Simulation summary

formula, space group, case, method, remark, result
BiSrO2I(100) surface, Cmcm, t_film = 5.9 Å, r2SCAN, -, ionization energy 6.56 eV
Li2InAlS4, I-4, "neutral Li vacancy (site 2 of 2), 32-atom cell", PBE, -, total spin moment m_s of the cell 1 Bohr magnetons; maximum site-projected spin moment 0.223 Bohr magnetons
HfTiZr2O8, C222, -, PBE, -, highest phonon frequency at q = 0 for the cell used in the calculation 792.1 cm^-1
zinc-blende SiGe, F-43m, "(110) surface, 9.8 Å film, hydrogen-capped", LAK, -, calculated smallest valence-to-conduction band gap at the same k-point 1.671 eV
barium diselenide, C2/c, -, r2SCAN, doubtful, average electronic part of the relative permittivity 6.302; directionally averaged long-wavelength refractive index 2.510
α-Rh2As, -, "Sb atom occupying an As lattice site (Sb_{As}), 1 out of 8", r2SCAN, -, substitutional energy 0.62 eV
SnSi3(010) surface, Fmm2, "H-passivated thin film, t = 9.6 Å", RPBE, -, ionization energy 4.41 eV
Pb5S4Se(11-20) surface, R-3m, t_film = 8.4 Å, LDA, -, ionization energy 4.69 eV
zinc-blende indium antimonide, F-43m, "Hf atom occupying an In lattice site (Hf_{In}), 1 out of 16", PBE, -, calculated ε(lowest unoccupied) − ε(highest occupied) 0.000 eV
palladium, Fm-3m, "substitutional Ag dopant (Ag_{Pd}), 1 out of 27", SCAN, doubtful, N(E) within ~0.4 eV of E_F 1.448 states/eV per atom
Si3CGe2, I-4m2, "B atom occupying a C lattice site (B_{C}), 1 out of 5", PBE, -, N(E) within ~0.4 eV of E_F 0.152 states/eV per atom
Y3Si2I, P-3m1, "neutral Si vacancy defect (Vac_{Si}), 24-atom supercell, referenced to the pure elements", PET-OMat-S (machine-learned potential), -, E_form 1.81 eV